DFT results

DFT-LDA predicts that Li4SeO5(001) surface (C2/c) (t_film = 7.8 Å) has an electron affinity χ of 2.8 eV.
r²SCAN+rVV10 gives Cr substituting for Ir in scandium iridium oxide Sc2Ir2O7 (Fd-3m) (1 of 8 replaced) a DOS near EF (about ±0.4 eV) of 0.309 states/eV per atom, a spin polarization near the Fermi level of -44.18 %, a total magnetization of the cell of 2.856 μ_B and a largest local spin magnetic moment μ_spin of 2.356 μ_B.